Simulation summary

Task: estimate the r²SCAN ΔSCF on r²SCAN+rVV10 geometries result for a surface Ta atom (bonded to 3 N, and to 2 O of the adsorbate; level with the adsorbate-free surface's top heavy atom; one of 3 alike) beside reacted RuO4 (split into Ru (on Ta) and 4 × O (on Ta)) on bare θ-TaN(0001), ending in Ta (adsorbate coverage of 1.12 per nm²) (remark: its lab check passed, but had no case like this; the surface is metastable, as it has a lower form; other products may be lower).
Answer: Ta 4f7/2 chemical shift referenced to the substrate's own Ta 4f7/2 line -0.22 eV, initial-state component of the Ta 4f7/2 binding energy shift with respect to the substrate line 0.08 eV and final-state (screening) contribution to the Ta 4f7/2 binding energy shift from the substrate line -0.30 eV